Simulation summary

Within SCAN+rVV10, the (010) surface of Ca2LaIr (Pnma) (9.6 Å film) is found to have a work function of 2.73 eV.

a BaPd2Au(11-20) slab (R-3m, rhombohedral) (6.9 Å thick) was studied in SCAN+rVV10 (remark: doubtful: it includes the strain energy of another functional's geometry), where its surface energy equals 1.14 J/m2.

An O-on-N substitution (ON) (next to 1 Al) in In3AlN3P (P3m1, trigonal) (1 out of 12) was studied in r2SCAN, where its density of states within about 0.4 eV of the Fermi level equals 0.098 states/eV per atom.

GaAl2As3 (Cmc21) was studied in LAK, where its mean electron mass equals 0.31 m_e.

Within PBEsol, NbV5 (P2/m, monoclinic) is found to have a density of states within about 0.4 eV of the Fermi level of 1.564 states/eV per atom.

a LuScO2(11-20) slab (R-3m, rhombohedral) (3.5 Å thick) was studied in r2SCAN, where its mean distance to the nearest neighbour equals 2.026 Å, its distance between the film's outermost nuclei equals 1.906 Å and its shortest distance between two atoms equals 2.001 Å.

LaYRu2Pb2Si2 (P-1, triclinic) was studied in SG4, where its calculated band gap equals 0.00 eV.

A Mg-on-Ir substitution (MgIr) (site 1 of 2) in TaIr (Pmma, orthorhombic) (1 out of 12) was studied in OFR2, where its density of states within about 0.4 eV of the Fermi level equals 0.773 states/eV per atom.

a MnFe2Co(11-20) slab (P-6m2, hexagonal) (7.3 Å thick) was studied in PBEsol (remark: doubtful), where its density of states within about 0.2 eV of the Fermi level equals 1.259 states/eV per atom, its spin polarisation near the Fermi level equals -2.40 % and its largest spin moment on one atom equals 2.625 μB.

Within r2SCAN, La4SbSe2S (Fmmm) is found to have a mean distance from S to its 6 nearest neighbours of 3.046 Å.

an Ir3Co(11-20) slab (R-3m, rhombohedral) (6.7 Å thick) was studied in HSE06, where its net moment equals 0.71 μB/atom.

A (110) surface slab of PdAl2 (thickness ~15 Å, Ga replacing the outermost Al atoms) was studied in PBEsol, where its density of states within about 0.2 eV of the Fermi level equals 0.402 states/eV per atom.

Sr5Ta3SbO15 (P3m1) was studied in PBEsol, where its volume equals 13.3 Å³/atom.

Within HSE12s, YPdSn (P-62m, hexagonal) is found to have an elastic constant C33 of 125.7 GPa, an elastic constant C44 of 61.29 GPa and a Poisson's ratio (Hill average) of 0.299.

Within r2SCAN+SOC, MoAl5 (P6_322, hexagonal) is found to have a density of states within about 0.4 eV of the Fermi level of 0.187 states/eV per atom.

Sn3Ge6Si14P (P1) (far pair) was studied in vdW-DF2 (remark: doubtful: it includes the strain energy of another functional's geometry), where its interaction energy of the pair (negative for attraction) equals 0.434 eV.